r²SCAN predicts that SnCuPdNi (I-4m2) has a colour parameter L* of 78, an a* of 1, a CIE b* of 1 and a chroma C* of 2.
r2SCAN+rVV10 gives GaSbTe<sub>2</sub> (R-3m) a colour parameter L* of 88, an a* of 3, a CIE b* of -5 and a chroma C* of 6.
r2SCAN+rVV10 gives NiBaSb<sub>2</sub> (Fmm2) a colour parameter L* of 73, an a* of 4, a CIE b* of 6 and a chroma C* of 8.
r²SCAN predicts that In<sub>2</sub>Zn<sub>3</sub>Sr<sub>3</sub> (Cmcm) has a colour parameter L* of 81, an a* of -5, a CIE b* of 7 and a chroma C* of 8.
r²SCAN gives Ga<sub>2</sub>Zn<sub>6</sub>Cu (Immm) a colour parameter L* of 85, an a* of 9, a CIE b* of -4 and a chroma C* of 10.
r²SCAN gives EuSi<sub>2</sub> (P6/mmm) a colour parameter L* of 85, an a* of -2, a CIE b* of 18 and a chroma C* of 18.
r²SCAN predicts that Pt<sub>3</sub>Mn (P6<sub>3</sub>/mmc) has a colour parameter L* of 81, an a* of 0.00, a CIE b* of 3 and a chroma C* of 3.
r²SCAN gives AlAu<sub>3</sub>Sr<sub>2</sub> (Pmm2) a colour parameter L* of 75, an a* of 5, a CIE b* of -2 and a chroma C* of 5.